Computed values

Calculations on Cu2GaScO4 [P-3m1] with SevenNet-l3i5 (machine-learned potential) yield an E_form of -1.8 eV/atom.
Calculations on TiCu2Ga [Fm-3m] with r2SCAN yield a V/N of 13 Å³/atom.